DFT results

Compound  System  Theory  Remark  Arrhenius E_a of the reaction from the adsorbed state at 250 °C [eV]  log10 of the rate constant from the adsorbed state in s⁻¹ at 250 °C  log10 of the reverse rate constant in s⁻¹ at 250 °C  log10 of the forward rate per site in s⁻¹ at 250 °C, ignoring the reverse reaction
a-SiO2 slab with 4.1 surface OH per nm²  reaction O-H* + Ru(C6H6)(chd) → O-Ru(C6H6)(chd·H)* (Ru(C6H6)(chd) = (benzene)(1,3-cyclohexadiene)ruthenium) at a full inhibitor layer of acetic acid (bound by AcOH + OH* → C2H3O2* + H2O; 3.4 per nm²), less one molecule per cell,, 1.45 nm² cell, gas at 10 Pa  transition-state theory on rev-vdW-DF2//r²SCAN+rVV10  not checked against measurements; a spectator ligand has slipped on or left its metal; an unconfirmed saddle; one patch of a glass that a learned potential made; the slab has a lower form; with estimated vibrations  1.54  -2.3  9.8  -10.7